Simulation summary

## an adlayer of CH3 on Si-terminated NiSi2(111), 1.15 nm² cell
rev-vdW-DF2 results
remark: not checked against measurements; may be far too high, as forms that rebuild the surface were set aside
adsorption energy per adsorbate averaged over the adlayer, 10.4 per square nanometre, negative if bound: -1.99 eV

## aqueous [Ca(C3H2O4)(H2O)7] complex, square antiprismatic, singlet, ligand bound by 1 carboxyl O; ligand, in any protonation state: malonate
B3LYP-D4/C-PCM with no outer waters results
distance from the most positive H to its bonded O atom: 0.970 Å
ZPE: 580.2 kJ mol⁻¹
Ca coordination number: 8

## splitting of RuCl(CO)* into RuCl* and CO* on the aluminum-terminated (100) face of RuAl already carrying 5.6 adsorbed iodine atoms per square nanometer, in-plane cell area 1.07 nm²
rev-vdW-DF2 results
remark: this method missed its lab check on clean surfaces' barriers; the surface itself rearranges; the barrier may be too high, as the path starts above the reactants' lowest state; the saddle has no imaginary mode on a rigid slab
activation energy of the reverse reaction from the separately adsorbed products: 0.76 eV

## exchange reaction NbCl5(g) + Si2H6(g) → NbHCl4(g) + SiH3SiH2Cl(g)
PW6B95-D3(BJ)//ωB97X-D3(BJ) results
remark: not checked against measurements
singlet TS enthalpy relative to isolated reactants (T = 298 K): 60.2 kJ mol⁻¹

## reaction SbHF(g) → SbH(g) + F(g)
r²SCAN-D4//ωB97X-D3(BJ) results
remark: not checked against measurements
0 K bond dissociation energy: 4.21 eV

## the intermediate in the aqueous cleavage of the Si-Si bond of SiHF2-SiH3 (a cluster model of silicon) by HF, 3 further explicit waters, etchant at 1 mol/L, associative path; at this point: adduct
ωB97M-V/SMD//B3LYP-D4 results
Wiberg bond index (WBI) for the Si-Si bond to the departing group: 0.92
IAO charge on the central Si atom: 1.35 e
IAO charge on the leaving Si: 0.29 e

## the gas-phase dissociative ionization e⁻ + V(O)Me3 → V(O)Me2 + CH3⁺ + 2 e⁻
PBE0-D3(BJ)//ωB97X-D3(BJ) results
remark: not checked against measurements
0 K thermochemical threshold energy: 12.33 eV

## gaseous diethylamine (HNEt2), N atom (bonded to H and 2 C), one molecule in free space
RPBE ΔSCF on r²SCAN+rVV10 geometries results
vacuum-referenced N 1s core-level binding energy calibrated against one experimental peak: 404.40 eV
N 1s binding energy shift relative to N bonded to 3 H in gas-phase NH3: -1.12 eV

## Cu2O(100) slab with 5.6 bridge-bonded OH per nm² (native Cu oxide model), H2O adsorbed on a full inhibitor layer of acetylacetone (enol) (bound by Hacac + OH* → C5H7O2* + H2O; 2.8 per nm²), at a gas pressure of 10 Pa, in a 1.43 nm² simulation cell
transition-state theory on HSE06-D3(BJ)//r²SCAN+rVV10 results
remark: r2SCAN+rVV10 missed its lab check on layers' densities and losses
log₁₀ of the equilibrium fractional surface coverage of the undissociated molecule at 250 °C, reactions excluded: -8.1

## gaseous Si(GeH3)(OMe)3, name: (germyl)trimethoxysilane
binary-encounter-Bethe (BEB) theory on Hartree-Fock orbitals with an ωB97M-V threshold results
remark: not checked against measurements
peak total electron-impact ionisation cross-section: 19.0 Å²
position of the maximum in the electron ionisation cross-section: 80 eV

## clean (110) facet of Mo, reaction Hf(NMe2)4 → Hf(NMe2)3* + NMe2* (Hf(NMe2)4 = tetrakis(dimethylamido)hafnium) at a full inhibitor layer of ethanol (bound by EtOH → C2H5O* + ½ H2; 5.9 per nm²), A = 1.54 nm² per cell
rev-vdW-DF2//r²SCAN+rVV10 results
remark: not checked against measurements
energy of the transition state with respect to the separated reactants: 2.66 eV
E_TS − E_IS, with the adsorbed state as initial state (IS): 3.22 eV
change in transition-state energy due to the inhibitor (inhibited − uninhibited, most favorable site on each): 5.40 eV

## O-precovered Ru(0001) (0.25 ML, hcp sites, 2×2), N atom (bonded to 2 C and Si) of intact adsorbed trimethyl(pyrrolidino)silane, surface coverage 0.99 nm⁻²
r²SCAN ΔSCF on r²SCAN+rVV10 geometries results
remark: not checked against measurements
core-level N 1s binding-energy shift (relative to N bonded to 2 C and Si in gaseous SiMe3(NC4H8), after adding the adsorbate-free surface's work function): -0.08 eV
initial-state part of the N 1s shift (relative to N bonded to 2 C and Si in gaseous SiMe3(NC4H8), after adding the adsorbate-free surface's work function): 2.05 eV
final-state (screening) part of the N 1s shift (relative to N bonded to 2 C and Si in gaseous SiMe3(NC4H8), after adding the adsorbate-free surface's work function): -2.13 eV

## wurtzite AlN with Sc on 16.7% of the cation sites, (0001) film at +2% biaxial strain, one quasi-random Al40Sc8N48 cell, single domain
PBEsol results
remark: not checked against measurements
elastic constant C11: 307 GPa
elastic constant C12: 125 GPa
elastic constant C13: 120 GPa
elastic constant C33: 205 GPa
elastic constant C44: 113 GPa

## Al,Ge-codoped t-HfO2 (P42/nmc) with 12.5% Al and 6.25% Ge on the cation sublattice and 3.12% of O sites vacant for charge compensation, zero stress, one Hf26Al4Ge2O62 special quasirandom structure (SQS)
r2SCAN results
remark: the same calculation in r2SCAN+rVV10 missed its lab check; the tetragonal cell is distorted, and is tetragonal only on average
direction-averaged clamped-strain static permittivity: 22.7
smallest principal component of the clamped static dielectric tensor: 18.6
intermediate principal component of the static permittivity tensor (clamped): 23.0
highest principal component of the static clamped-strain permittivity: 26.4

## quartz (SiO2) (#154), Ga replacing Si neighboring C replacing O, charge state -1, total spin 1, approximate point group C1
r²SCAN on HSE06 geometries results
sum of C atomic spin populations: 1.71 electrons
sum of Ga atomic spin populations: 0.02 electrons
sum of O atomic spin populations: 0.21 electrons
sum of Si atomic spin populations: 0.07 electrons

## alpha-Al2O3 (R-3c), Se on O's site, net spin 0 μB at charge +4 and 1 μB at charge +3
HISS results
remark: it has rearranged away from the named sites; one charge is never the lowest (negative U); an unsure charge correction; such barriers missed their lab check, and real ones can be far lower
Marcus activation energy for electron capture by the defect in charge state +4: 1.19 eV
hole capture barrier E_b (classical, CCD, initial charge state q = +3): 0.34 eV
Marcus barrier for hole capture in charge state +3: 0.33 eV

## α-AlF3(01-12) at its fivefold site, reaction Al* + 3 F* + Zn(C2H5)2(g) → Al vacancy + AlF2(C2H5)(g) + ZnF(C2H5)(g) at a top Al atom (originally bonded to 5 F), 1.92 nm² cell
HSE06-D3(BJ)//r²SCAN+rVV10 results
remark: r2SCAN+rVV10 missed its lab check on which materials etch
overall reaction energy, normalized per atom removed: 5.75 eV

## the hcp Ti(0001) / Al-terminated θ-CuAl2(110) junction, listed from the bottom up, matched at 3:1 surface cells, strained by up to 3%, close-packed rows parallel
PBEsol + Landauer transport results
remark: the same calculation in r2SCAN missed its lab check on sharp joins of pure metals; an idealized interface; may not be converged; its magnetic state is unsure
spin-up resistance-area product: 13.2 fΩ m²
spin-resolved specific resistance (spin down): 13.2 fΩ m²

## As_Ti in γ-TiAl(110) (Al termination, site depth 4.2 Å), indexing convention: 4 atoms per unit cell
r²SCAN+rVV10 on rescaled rev-vdW-DF2 geometries results
remark: the same calculation in rev-vdW-DF2 missed its lab check on pure metals; the slab may have a lower magnetic state
formation energy of substitutional As at the Ti site relative to AsH3(g) − 3/2 H2(g) and Ti(s): -0.51 eV

## Pca21-phase Hf0.5Zr0.5O2 with silicon on 3.12% of its cation sites and charge-uncompensated vacancies on 1.56% of its O sites, zero stress, one Zr16Hf15SiO63 special quasirandom structure (SQS)
HSE06 results
remark: not checked against measurements
bulk modulus (Voigt–Reuss–Hill average): 196 GPa
polycrystalline shear modulus in the Hill approximation: 105 GPa

## gas-phase dissociation Ru(cod)(CO) → Ru(CO) + cod, cod: 1,5-cyclooctadiene
PBE0-D3(BJ)//ωB97X-D3(BJ) results
remark: not checked against measurements
0 K bond dissociation energy: 2.73 eV

## β-Si3N4(0001) with mixed OH/NH termination (6.0 and 6.0 groups per nm², respectively), reaction O-H* + Hf(MeCp)2Me(OMe) → O-Hf(MeCp)2Me* + MeOH (Hf(MeCp)2Me(OMe) = methoxo(methyl)bis(methylcyclopentadienyl)hafnium), at a gas pressure of 10 Pa, in a 1.50 nm² simulation cell
transition-state theory on optB88-vdW//r²SCAN+rVV10 results
remark: r2SCAN+rVV10 missed its lab check on sticking probabilities; the slab has a lower form
common logarithm of the forward reaction rate coefficient (per second, from the adsorbed state) at 250 °C: 3.4

## gas-phase reaction Al(CH3CH(CH2)CH3)2Br → Al(CH3CH(CH2)CH3)Br + CH3CH(CH2)CH3
a collision-limit estimate on PBE0-D3(BJ) with Lindemann falloff results
remark: not checked against measurements
log10(k_max / s⁻¹) at 300 °C in 100 Pa N2, with k_max an upper bound on the rate constant: -7.6

## third intermediate in the aqueous cleavage of the Si-N bond of SiF3-N(SiH3)2 (a cluster model of silicon nitride) by NH2OH (by its O), 3 further explicit waters, etchant at 1 mol/L, associative path; at this point: adduct
B3LYP-D4/C-PCM results
distance between the central Si and the leaving N: 1.966 Å